Relaxed structures from a DFT study of Si on Ge's site at the perfect screw dislocation in Ge (Fd-3m)

They can include metastable forms and reference structures, such as a clean host or a free molecule. Learned potentials proposed many of the starting structures, and made any amorphous part.

The defect in the dipole's cell (Ge575Si), relaxed in r2SCAN:
576
Lattice="21.2816 -19.7002 2.0054 20.7081 19.7002 -2.014 0 0 16.0607" pbc="T T T"
Ge 30.173 10.25 -1.006
Ge 27.839 9.478 -0.775
Ge 13.867 6.908 -0.662
Ge 13.871 9.367 -0.728
Ge 25.523 6.194 -0.563
Ge 16.189 10.207 -0.584
Ge 23.176 10.286 -0.568
Ge 16.188 12.668 -0.55
Ge 25.488 13.589 -0.608
Ge 18.555 6.139 -0.489
Ge 20.869 6.983 -0.479
Ge 20.858 9.443 -0.524
Ge 23.167 12.747 -0.516
Ge 18.502 13.508 -0.473
Ge 18.588 3.681 -0.343
Ge 18.472 15.966 -0.34
Ge 20.779 16.821 -0.316
Ge 20.718 19.277 -0.057
Ge 14.191 -0.474 0.048
Ge 16.449 0.38 -0.034
Ge 40.813 0.403 0.002
Ge 5.839 0.471 0.083
Ge 30.07 0.544 0.288
Ge 25.758 -3.665 0.409
Ge 14.117 -2.939 0.372
Ge 5.716 2.92 0.372
Ge 36.074 3.622 0.397
Ge 33.76 2.755 0.521
Ge 28.078 -2.817 0.555
Ge 8.049 3.67 0.628
Ge 11.827 -6.297 0.745
Ge 11.837 -3.876 0.666
Ge 8.047 6.149 0.732
Ge 30.463 -6.971 0.871
Ge 31.351 6.969 0.877
Ge 31.359 9.43 0.95
Ge 10.361 9.42 1.01
Ge 9.474 -6.989 1.082
Ge 10.361 6.953 1.09
Ge 32.778 -6.169 1.23
Ge 28.998 6.275 1.213
Ge 12.697 10.194 1.236
Ge 32.776 -3.69 1.326
Ge 28.988 3.855 1.292
Ge 26.678 10.288 1.284
Ge 26.675 12.757 1.346
Ge 7.064 -2.776 1.437
Ge 12.754 2.799 1.403
Ge 15.051 6.11 1.396
Ge 17.362 9.402 1.44
Ge 24.351 9.471 1.422
Ge 15.013 13.483 1.446
Ge 15.072 3.647 1.549
Ge 22.043 6.168 1.537
Ge 17.372 6.943 1.491
Ge 24.358 7.011 1.456
Ge 19.68 10.244 1.483
Ge 19.669 12.702 1.528
Ge 21.983 13.546 1.517
Ge 4.75 -3.642 1.561
Ge 35.107 -2.94 1.587
Ge 26.709 2.919 1.587
Ge 10.755 -0.568 1.672
Ge 19.762 2.857 1.701
Ge 22.068 3.708 1.677
Ge 21.947 16.003 1.661
Ge 34.983 -0.491 1.875
Ge 26.634 0.455 1.913
Ge 17.542 -0.453 2.036
Ge 24.376 -0.398 1.994
Ge 2.292 0.438 1.986
Ge 12.972 0.37 1.962
Ge 19.844 0.403 1.982
Ge 37.302 0.373 1.984
Ge 6.975 -0.341 2.114
Ge 20.04 -16.842 2.272
Ge 22.346 -15.986 2.295
Ge 22.24 -3.7 2.302
Ge 17.597 -2.91 2.277
Ge 24.546 -2.845 2.346
Ge 22.321 -13.527 2.432
Ge 19.955 -7.002 2.438
Ge 22.27 -6.157 2.449
Ge 15.289 -3.756 2.382
Ge 37.257 2.822 2.354
Ge 4.545 3.739 2.386
Ge 17.657 -12.767 2.474
Ge 24.636 -12.686 2.509
Ge 17.648 -10.305 2.527
Ge 24.634 -10.225 2.544
Ge 19.966 -9.462 2.483
Ge 15.302 -6.213 2.522
Ge 15.336 -13.609 2.567
Ge 26.956 -6.923 2.621
Ge 10.626 -2.893 2.612
Ge 12.986 -9.498 2.734
Ge 26.951 -9.381 2.685
Ge 12.989 -7.047 2.74
Ge 29.312 -3.654 2.695
Ge 32.547 3.638 2.659
Ge 29.294 -6.128 2.815
Ge 9.201 3.007 2.762
Ge 32.546 6.107 2.802
Ge 30.099 0.592 2.93
Ge 9.104 0.596 3.046
Ge 30.176 10.264 3.016
Ge 33.982 -7.053 3.235
Ge 8.3 -6.131 3.161
Ge 30.197 3.001 3.214
Ge 11.55 6.115 3.169
Ge 8.315 -3.656 3.281
Ge 11.553 3.643 3.313
Ge 27.846 7.017 3.285
Ge 13.865 9.4 3.298
Ge 27.846 9.478 3.271
Ge 31.622 -2.893 3.358
Ge 13.873 6.934 3.363
Ge 16.191 10.215 3.432
Ge 23.173 10.277 3.445
Ge 25.484 13.576 3.394
Ge 18.547 6.131 3.523
Ge 25.524 6.2 3.461
Ge 20.863 6.976 3.532
Ge 20.854 9.436 3.488
Ge 16.181 12.673 3.465
Ge 23.165 12.737 3.496
Ge 18.496 13.516 3.544
Ge 36.283 -3.759 3.59
Ge 3.544 -2.838 3.63
Ge 16.264 2.82 3.617
Ge 25.542 3.742 3.59
Ge 38.59 -2.913 3.693
Ge 23.237 2.892 3.707
Ge 18.576 3.671 3.668
Ge 18.47 15.976 3.684
Ge 20.776 16.826 3.707
Ge 38.535 -0.455 3.934
Ge 27.97 -0.344 3.864
Ge 3.379 -0.394 3.983
Ge 21.006 -0.422 4.021
Ge 16.31 0.373 3.988
Ge 23.289 0.438 3.99
Ge 33.967 0.37 4.012
Ge 40.837 0.401 3.988
Ge 20.694 19.28 3.987
Ge 13.991 -0.49 4.097
Ge 5.638 0.458 4.065
Ge 23.522 -16.809 4.274
Ge 18.862 -16.029 4.317
Ge 18.767 -3.732 4.302
Ge 21.074 -2.877 4.278
Ge 31.752 -0.57 4.303
Ge 18.791 -6.19 4.439
Ge 25.744 -3.642 4.423
Ge 14.114 -2.938 4.386
Ge 5.713 2.921 4.389
Ge 36.068 3.643 4.427
Ge 18.833 -13.569 4.46
Ge 25.808 -13.503 4.52
Ge 21.15 -12.722 4.45
Ge 21.141 -10.261 4.493
Ge 23.461 -9.418 4.536
Ge 16.476 -7.031 4.517
Ge 23.454 -6.955 4.483
Ge 28.06 -2.779 4.542
Ge 14.166 -12.789 4.623
Ge 16.48 -9.49 4.551
Ge 25.774 -6.11 4.581
Ge 11.78 -3.689 4.642
Ge 33.749 2.798 4.571
Ge 28.129 -12.688 4.694
Ge 14.165 -10.333 4.691
Ge 28.13 -10.23 4.709
Ge 11.782 -6.168 4.747
Ge 7.992 3.859 4.684
Ge 8.002 6.279 4.763
Ge 30.467 -6.986 4.893
Ge 31.358 6.949 4.88
Ge 30.459 -9.447 4.965
Ge 10.365 9.429 5.027
Ge 31.357 9.416 4.959
Ge 9.467 -6.969 5.109
Ge 10.357 6.968 5.099
Ge 32.822 -6.297 5.229
Ge 29.043 6.148 5.242
Ge 32.832 -3.878 5.307
Ge 29.045 3.669 5.347
Ge 12.694 10.212 5.282
Ge 26.66 10.313 5.298
Ge 7.074 -2.818 5.418
Ge 15.05 6.094 5.412
Ge 24.345 9.471 5.438
Ge 26.658 12.769 5.365
Ge 12.765 2.761 5.451
Ge 17.371 6.937 5.507
Ge 24.349 7.011 5.473
Ge 17.363 9.399 5.455
Ge 19.682 10.242 5.497
Ge 19.673 12.703 5.539
Ge 15.016 13.484 5.47
Ge 21.99 13.549 5.529
Ge 4.754 -3.663 5.562
Ge 35.11 -2.94 5.599
Ge 26.712 2.919 5.604
Ge 15.081 3.625 5.569
Ge 22.034 6.171 5.55
Ge 9.073 0.55 5.688
Ge 19.754 2.859 5.712
Ge 22.06 3.713 5.688
Ge 21.959 16.01 5.674
Ge 35.187 -0.477 5.924
Ge 26.835 0.471 5.894
Ge 17.536 -0.456 6
Ge 6.857 -0.389 5.978
Ge 24.515 -0.39 6.003
Ge 19.819 0.403 5.969
Ge 37.444 0.375 6.006
Ge 12.855 0.325 6.127
Ge 2.288 0.435 6.054
Ge 20.047 -16.845 6.282
Ge 22.353 -15.995 6.306
Ge 22.25 -3.689 6.323
Ge 17.588 -2.911 6.282
Ge 22.328 -13.535 6.445
Ge 15.284 -3.761 6.4
Ge 24.563 -2.836 6.376
Ge 37.279 2.819 6.358
Ge 4.542 3.74 6.399
Ge 17.659 -12.756 6.494
Ge 24.643 -12.692 6.524
Ge 17.652 -10.296 6.544
Ge 19.97 -9.454 6.501
Ge 19.961 -6.995 6.458
Ge 15.301 -6.219 6.528
Ge 22.278 -6.149 6.467
Ge 15.34 -13.596 6.595
Ge 24.634 -10.233 6.558
Ge 26.951 -6.952 6.628
Ge 9.203 2.874 6.629
Ge 12.98 -9.498 6.717
Ge 26.959 -9.418 6.693
Ge 12.979 -7.038 6.703
Ge 29.273 -3.662 6.679
Ge 32.509 3.637 6.708
Ge 29.275 -6.133 6.823
Ge 10.628 -3.022 6.776
Ge 32.525 6.112 6.828
Ge 31.721 -0.616 6.944
Ge 30.174 10.25 7.025
Ge 10.726 -0.612 7.061
Ge 8.279 -6.127 7.187
Ge 31.624 -3.025 7.233
Ge 11.53 6.11 7.177
Ge 27.836 7.027 7.25
Ge 33.976 -7.031 7.302
Ge 8.276 -3.658 7.33
Ge 11.513 3.636 7.297
Ge 13.87 9.369 7.309
Ge 27.839 9.478 7.255
Ge 30.199 2.874 7.377
Ge 13.867 6.909 7.372
Ge 16.189 10.207 7.446
Ge 25.488 13.589 7.422
Ge 18.555 6.139 7.541
Ge 25.523 6.194 7.468
Ge 20.858 9.443 7.507
Ge 23.176 10.286 7.463
Ge 16.187 12.667 7.481
Ge 23.167 12.747 7.515
Ge 36.278 -3.759 7.602
Ge 3.565 -2.842 7.636
Ge 16.282 2.827 7.643
Ge 25.537 3.736 7.608
Ge 20.869 6.983 7.552
Ge 18.502 13.508 7.558
Ge 38.582 -2.91 7.72
Ge 23.229 2.892 7.713
Ge 18.588 3.681 7.687
Ge 18.472 15.966 7.696
Ge 20.779 16.822 7.718
Ge 33.85 0.321 7.876
Ge 38.531 -0.457 8.003
Ge 3.52 -0.393 8.006
Ge 20.982 -0.422 8.009
Ge 27.854 -0.39 8.029
Ge 16.449 0.38 7.997
Ge 23.283 0.435 7.955
Ge 40.813 0.404 8.032
Ge 20.718 19.277 7.974
Ge 14.191 -0.474 8.078
Ge 5.838 0.471 8.114
Ge 23.516 -16.806 8.301
Ge 18.874 -16.022 8.327
Ge 18.757 -3.726 8.313
Ge 21.063 -2.876 8.289
Ge 30.071 0.548 8.318
Ge 25.757 -3.663 8.444
Ge 14.117 -2.939 8.402
Ge 5.716 2.92 8.402
Ge 36.074 3.623 8.427
Ge 18.842 -13.565 8.472
Ge 25.811 -13.502 8.544
Ge 21.155 -12.721 8.461
Ge 21.145 -10.262 8.506
Ge 23.462 -9.42 8.549
Ge 16.467 -7.031 8.533
Ge 23.453 -6.961 8.499
Ge 18.782 -6.187 8.453
Ge 14.149 -12.776 8.643
Ge 16.474 -9.49 8.567
Ge 25.774 -6.125 8.594
Ge 28.078 -2.817 8.593
Ge 33.76 2.756 8.552
Ge 14.147 -10.308 8.705
Ge 11.837 -3.877 8.696
Ge 8.049 3.671 8.658
Ge 28.124 -12.665 8.761
Ge 28.127 -10.211 8.755
Ge 11.827 -6.297 8.776
Ge 8.047 6.151 8.762
Ge 30.464 -6.97 8.902
Ge 31.351 6.969 8.907
Ge 30.464 -9.437 8.981
Ge 10.361 9.422 9.04
Ge 31.359 9.43 8.98
Ge 9.474 -6.989 9.112
Ge 10.362 6.954 9.121
Ge 28.998 6.276 9.245
Ge 32.778 -6.167 9.26
Ge 28.988 3.855 9.324
Ge 12.694 10.202 9.271
Ge 26.678 10.288 9.315
Ge 32.776 -3.69 9.372
Ge 12.754 2.799 9.434
Ge 15.052 6.109 9.428
Ge 26.675 12.757 9.376
Ge 7.065 -2.776 9.467
Ge 17.372 6.943 9.522
Ge 24.358 7.011 9.486
Ge 17.363 9.402 9.471
Ge 24.351 9.471 9.452
Ge 19.68 10.244 9.514
Ge 15.013 13.483 9.476
Ge 21.983 13.546 9.548
Ge 4.75 -3.642 9.591
Ge 35.109 -2.94 9.617
Ge 26.709 2.919 9.618
Ge 15.072 3.647 9.58
Ge 22.043 6.168 9.567
Ge 19.669 12.702 9.559
Ge 10.755 -0.568 9.702
Ge 19.762 2.857 9.731
Ge 22.068 3.708 9.707
Ge 21.949 16.003 9.693
Ge 34.985 -0.491 9.907
Ge 26.634 0.455 9.943
Ge 24.376 -0.398 10.024
Ge 2.292 0.439 10.017
Ge 12.972 0.37 9.993
Ge 19.843 0.403 10.012
Ge 37.303 0.374 10.014
Ge 17.542 -0.453 10.066
Ge 6.975 -0.341 10.144
Ge 20.041 -16.841 10.303
Ge 22.347 -15.985 10.326
Ge 22.237 -3.7 10.333
Ge 17.596 -2.911 10.308
Ge 15.288 -3.756 10.412
Ge 24.543 -2.845 10.378
Ge 37.257 2.822 10.384
Ge 4.546 3.742 10.416
Ge 22.322 -13.526 10.462
Ge 17.657 -12.766 10.505
Ge 24.637 -12.685 10.54
Ge 19.966 -9.462 10.513
Ge 19.955 -7.002 10.469
Ge 22.27 -6.157 10.479
Ge 15.336 -13.609 10.597
Ge 17.648 -10.305 10.557
Ge 24.635 -10.224 10.574
Ge 15.302 -6.213 10.552
Ge 10.626 -2.893 10.643
Ge 26.953 -9.38 10.716
Ge 26.956 -6.922 10.651
Ge 29.324 -3.657 10.735
Ge 32.547 3.637 10.689
Ge 12.986 -9.498 10.764
Ge 12.989 -7.047 10.77
Ge 29.295 -6.129 10.847
Ge 9.202 3.007 10.792
Ge 32.546 6.107 10.832
Ge 30.102 0.586 10.959
Ge 30.176 10.264 11.046
Ge 9.104 0.597 11.076
Ge 8.3 -6.131 11.192
Ge 30.198 2.997 11.244
Ge 11.55 6.115 11.2
Ge 33.977 -7.042 11.273
Ge 8.316 -3.656 11.311
Ge 11.554 3.644 11.344
Ge 27.846 7.017 11.316
Ge 13.864 9.401 11.328
Ge 27.846 9.478 11.302
Ge 31.642 -2.914 11.427
Ge 13.873 6.935 11.393
Ge 25.484 13.576 11.424
Ge 25.524 6.2 11.491
Ge 20.855 9.435 11.519
Ge 16.191 10.215 11.462
Ge 23.173 10.277 11.475
Ge 16.181 12.674 11.496
Ge 23.166 12.737 11.526
Ge 36.274 -3.76 11.624
Ge 16.264 2.819 11.647
Ge 25.542 3.742 11.62
Ge 18.547 6.131 11.554
Ge 20.864 6.976 11.562
Ge 18.496 13.516 11.575
Ge 38.583 -2.913 11.728
Ge 3.545 -2.838 11.661
Ge 23.237 2.893 11.738
Ge 18.577 3.671 11.698
Ge 18.469 15.976 11.714
Ge 20.776 16.826 11.737
Ge 27.971 -0.345 11.894
Ge 38.535 -0.455 11.965
Ge 3.38 -0.394 12.014
Ge 16.31 0.372 12.018
Ge 23.289 0.438 12.02
Ge 33.968 0.37 12.043
Ge 40.836 0.401 12.019
Ge 20.695 19.28 12.017
Ge 13.991 -0.49 12.128
Ge 21.006 -0.422 12.051
Ge 5.638 0.458 12.095
Ge 23.523 -16.808 12.305
Ge 18.863 -16.029 12.347
Ge 18.766 -3.732 12.333
Ge 21.072 -2.877 12.309
Ge 31.756 -0.576 12.336
Ge 14.114 -2.939 12.417
Ge 5.714 2.922 12.42
Ge 18.834 -13.568 12.49
Ge 25.811 -13.501 12.55
Ge 21.15 -12.722 12.481
Ge 21.141 -10.261 12.523
Ge 16.476 -7.031 12.547
Ge 23.453 -6.955 12.513
Ge 18.79 -6.19 12.47
Ge 25.745 -3.642 12.452
Ge 36.067 3.644 12.456
Ge 16.48 -9.491 12.581
Ge 23.461 -9.418 12.566
Ge 25.773 -6.11 12.611
Ge 28.061 -2.78 12.573
Ge 33.749 2.798 12.6
Ge 14.166 -12.79 12.654
Ge 28.132 -12.683 12.725
Ge 14.165 -10.333 12.721
Ge 28.135 -10.224 12.74
Ge 11.78 -3.689 12.673
Ge 7.993 3.86 12.714
Ge 11.782 -6.168 12.777
Ge 8.003 6.28 12.793
Ge 30.474 -6.975 12.925
Ge 31.358 6.949 12.911
Ge 30.465 -9.438 12.995
Ge 31.357 9.416 12.989
Ge 9.467 -6.969 13.139
Ge 10.357 6.969 13.129
Ge 10.366 9.431 13.056
Ge 32.822 -6.248 13.26
Si 32.83 -3.868 13.343
Ge 29.043 6.147 13.273
Ge 12.692 10.219 13.308
Ge 26.66 10.314 13.328
Ge 7.075 -2.817 13.448
Ge 29.046 3.667 13.377
Ge 15.051 6.092 13.44
Ge 26.658 12.77 13.396
Ge 12.765 2.76 13.481
Ge 17.371 6.937 13.538
Ge 24.349 7.011 13.503
Ge 17.363 9.399 13.485
Ge 24.345 9.471 13.469
Ge 19.683 10.242 13.527
Ge 15.015 13.484 13.501
Ge 4.756 -3.663 13.592
Ge 35.073 -2.957 13.627
Ge 26.712 2.919 13.634
Ge 15.081 3.624 13.599
Ge 22.034 6.171 13.581
Ge 19.674 12.703 13.569
Ge 21.99 13.549 13.559
Ge 9.073 0.55 13.717
Ge 19.754 2.859 13.742
Ge 22.06 3.713 13.718
Ge 21.96 16.009 13.703
Ge 26.835 0.471 13.923
Ge 17.536 -0.457 14.031
Ge 35.18 -0.489 13.954
Ge 6.858 -0.389 14.008
Ge 24.515 -0.39 14.033
Ge 19.819 0.403 13.999
Ge 37.439 0.367 14.037
Ge 2.288 0.435 14.085
Ge 12.855 0.325 14.157
Ge 20.047 -16.846 14.313
Ge 22.353 -15.995 14.336
Ge 17.588 -2.911 14.313
Ge 15.284 -3.761 14.43
Ge 22.25 -3.689 14.353
Ge 24.562 -2.837 14.404
Ge 37.274 2.813 14.388
Ge 4.542 3.739 14.429
Ge 22.328 -13.535 14.475
Ge 17.659 -12.756 14.524
Ge 19.97 -9.454 14.532
Ge 19.961 -6.995 14.488
Ge 22.277 -6.149 14.497
Ge 15.34 -13.596 14.625
Ge 24.643 -12.692 14.555
Ge 17.652 -10.296 14.575
Ge 24.634 -10.234 14.588
Ge 15.301 -6.219 14.559
Ge 12.979 -9.498 14.748
Ge 26.959 -9.418 14.723
Ge 12.979 -7.038 14.734
Ge 26.949 -6.952 14.659
Ge 29.279 -3.663 14.705
Ge 9.203 2.874 14.659
Ge 32.509 3.636 14.738
Ge 10.628 -3.021 14.806
Ge 29.272 -6.133 14.853
Ge 32.525 6.111 14.858
Ge 31.721 -0.619 14.971
Ge 10.726 -0.612 15.091
Ge 8.279 -6.127 15.217
Ge 31.642 -3.038 15.233
Ge 11.53 6.11 15.207
Ge 33.973 -7.021 15.326
Ge 11.513 3.636 15.327
Ge 27.836 7.027 15.28
Ge 8.277 -3.658 15.36
Ge 30.201 2.87 15.407
Ge 36.268 -3.759 15.628
Ge 25.537 3.737 15.638
Ge 38.575 -2.911 15.746
Ge 3.566 -2.842 15.666
Ge 16.282 2.827 15.673
Ge 23.229 2.892 15.743
Ge 33.848 0.32 15.905
Ge 38.531 -0.458 16.034
Ge 3.52 -0.393 16.036
Ge 20.982 -0.422 16.039
Ge 23.283 0.435 15.985
Ge 27.852 -0.389 16.058
Ge 23.516 -16.807 16.331
Ge 18.757 -3.726 16.344
Ge 21.064 -2.876 16.32
Ge 18.87 -16.026 16.357
Ge 18.84 -13.568 16.502
Ge 21.154 -12.723 16.491
Ge 21.144 -10.264 16.536
Ge 23.452 -6.962 16.529
Ge 18.782 -6.186 16.484
Ge 25.811 -13.502 16.575
Ge 16.474 -9.49 16.598
Ge 23.461 -9.421 16.58
Ge 16.467 -7.031 16.564
Ge 25.772 -6.126 16.624
Ge 14.149 -12.777 16.673
Ge 14.147 -10.308 16.735
Ge 28.124 -12.666 16.792
Ge 28.127 -10.212 16.786
Ge 30.463 -9.438 17.012
